| Compound | Functional | Eg of the adopted band structure in HSE06 with spin-orbit interaction [eV] |
|---|---|---|
| wurtzite-stannite Cu₂CdSiSe₄ | r2SCAN's bands fitted to HSE06's (with spin-orbit coupling) | 1.57 |